Computed values

In4Se3S (space group #12)
functional: DFT (LDA)
me*: 0.07 m_e

BiSbSeTe2 (space group #160), two-dimensional structure, 2 ML
functional: r²SCAN+D3(BJ)
remark: doubtful: differences from other cells or methods may come from unequal k-meshes, smearings or other settings
me*: 0.10 m_e

KNa3Ta2Nb2O12 (space group #115)
functional: LAK
remark: doubtful
me*: 0.46 m_e

tungsten sulfide WS2 (space group #194), two-dimensional structure, 2 ML
functional: DFT (PBEsol)
me*: 0.59 m_e

HfPtSSe3 (space group #8)
functional: DFT (PBEsol)
remark: doubtful: the gap is so narrow that the bands may be inverted
me*: 0.47 m_e

BiSbSTe2 (space group R3m), sheet, 1 layer
functional: PBE+D3(BJ)
me*: 0.10 m_e

2H-GaS, two-dimensional structure, 1L nanosheet
functional: GLLB-SC
me*: 0.58 m_e

Ga2Al3InP4As2 (space group Cm)
functional: DFT (r2SCAN)
remark: doubtful
me*: 0.36 m_e

intermetallic Cs2AgBi (space group #63)
functional: DFT (PBE)
me*: 0.19 m_e

magnesium cadmium chloride MgCd2Cl6 (space group #162), two-dimensional structure, 1L nanosheet
functional: WC+SOC
me*: 0.48 m_e

Li2Ga2S3O (space group #7)
functional: WC
me*: 0.35 m_e

Mg2PBr (space group P-6m2)
functional: DFT (PBEsol)
me*: 0.23 m_e

rhombohedral Bi2Se3, two-dimensional structure, 2 ML
functional: PBEsol+D3
me*: 0.10 m_e

AsSbI6 (space group #146), two-dimensional structure, 1L nanosheet
functional: PBEsol+D3(BJ)
me*: 0.38 m_e

barium strontium titanium oxide BaSrTi2O6 (space group #225)
functional: DFT (PBEsol)
me*: 0.55 m_e

Sc2TaNbO8 (space group C222)
functional: DFT (PBEsol)
remark: doubtful
me*: 0.48 m_e

InGaSe2 (space group R3m)
functional: DFT (r2SCAN)
me*: 0.11 m_e

Li3Al2GaO6 (space group C2/m)
functional: DFT (PBEsol)
me*: 0.52 m_e

titanium bromide TiBr4 (space group #15)
functional: DFT (r2SCAN)
me*: 4.27 m_e

AlGa2B3N3As3 (space group #189)
functional: r²SCAN+rVV10
me*: 0.28 m_e

lead fluoride PbF4 (space group #139), two-dimensional structure, 2 ML
functional: PBE+D3(BJ)
me*: 0.91 m_e

scandium aluminum nitride Sc3AlN4 (space group #12)
functional: DFT (r2SCAN)
me*: 0.29 m_e

Pb4HfZrSn2O12 (space group #38)
functional: r²SCAN+rVV10
remark: doubtful
me*: 0.44 m_e

Al4As3P (space group P-43m)
functional: DFT (LDA)
me*: 0.30 m_e